formula	symmetry	system	theory	remark	result
RbBeI₃	C2/m	(001) face, film 18.0 angstroms in thickness	DFT-HSE06	-	theoretical energy gap 4.97 eV
BiCrF6	R-3	neutral Bi vacancy, 32-atom cell	DFT-HSE06	doubtful	theoretical maximum bandgap in the neighbourhood of the Fermi energy 2.762 eV
CaLa₂Pd	-	slab model of the (100) surface, around 11 Å in thickness, indices relative to the ordered structure's axes, outermost Ca exchanged for Sr	DFT-PBEsol	-	mean nearest-neighbour distance 2.940 Å; thickness t measured between outermost atomic centres 11.02 Å; shortest interatomic distance between a substituted site and the remainder of the film 3.586 Å
La2BiO2	I4/mmm	Sc substituting for Bi, 1 in 5	DFT-HSE06	-	substitutional energy 2.09 eV
NiCu₃Al₆	P3m1	(112̄0) face, film 8.2 angstroms in thickness	MS-PBEl	doubtful: it includes the strain energy of another functional's geometry	surface formation energy 1.25 J m-2
Ca₃Zn₈In₃	C2/m	gallium incorporated on the indium sublattice (Ga_In) (8-fold site), 1 out of 6	DFT-HSE06	-	substitutional energy 0.00 eV
TiGe2O6	C222	-	revTPSS	-	highest phonon frequency at q = 0 for the cell used in the calculation 1016 cm⁻¹
SrCa₃Cu₄	P3m1	(112̄0) face, film 10.4 angstroms in thickness	HISS	doubtful: it includes the strain energy of another functional's geometry	surface formation energy 0.67 J m-2
Hf₈SbAs₃	Amm2	-	DFT-r2SCAN	-	average bond length from Sb to its 9 closest atoms 2.888 Å
La₃W₂N₆	I4/mmm	-	rev-vdW-DF2	doubtful: it includes the strain energy of another functional's geometry	E_form -1.37 eV per atom
WTiO4	P21212	-	HSEsol	-	density of states within about 0.4 eV of the Fermi energy 0.321 states/eV per atom
AgSbSe₃	C2/m	-	HSE12s	-	density of states within about 0.2 eV of the Fermi energy 0.467 states/eV per atom